{"formula": "bixbyite In2O3", "sg": "Ia-3", "case": "Se incorporated on the O sublattice (Se_O), spin-1/2 center with charge +1 and roughly C1 symmetry", "xc": "r2SCAN on HSE06 geometries", "remark": "this charge is never the stable one", "spin population summed over all In atoms [electrons]": 0.04, "spin population summed over all O atoms [electrons]": 0.56, "spin population summed over all Se atoms [electrons]": 0.40}